| formula | space group | system | theory | remark | result | lab value |
|---|---|---|---|---|---|---|
| tetragonal Cd2SnSiAs4 | I-4, tetragonal | - | HSE06 | - | calculated minimum direct energy gap 0.84 eV; calculated energy gap including spin-orbit interaction 0.76 eV; theoretical density 5.33 g/cc; decomposition energy ΔEd (compound minus competing phases) 3 meV per atom | - |
| (011) monoclinic Ni5Si3 surface | C2/c, monoclinic | spin polarization neglected | r2SCAN | - | vacuum work function 4.94 eV | - |
| rhombohedral BaPbSn2O6 | R3, rhombohedral | - | r²SCAN+rVV10 | - | E_form -2.10 eV/atom | - |
| BN | F-43m | - | G0W0 with the Bethe-Salpeter equation (from r²SCAN) | estimated for the indirect exciton, with the direct one at 11.19 eV | calculated optical gap E_opt from G_0W_0 plus the Bethe-Salpeter equation 6.22 eV | band gap 6.4 eV (zincblende, 300 K, indirect) |